Computed values

We ran GGA-PBEsol on SmCo2Ge2 (I4/mmm) and found that its net magnetization is 1.2 μB/atom.